Computed values

## orthorhombic SrUO$_{4}$
r2SCAN meta-GGA results
weighted surface energy γ̄ (Wulff shape): 0.85 J/m²
dominant facet family's share of the equilibrium crystal shape (ECS) area: 52 %
flatness of the crystal's equilibrium form: 1.15
Wulff shape elongation: 1.09
sphericity Ψ of the equilibrium particle shape: 0.89
ΔE$_{f}$ (5 nm particle): -3.324 eV/atom

## Li$_{2}$AlHO$_{2}$ (P-3m1, No. 164)
r2SCAN meta-GGA results
magnetization M: 0.00 Bohr magnetons per atom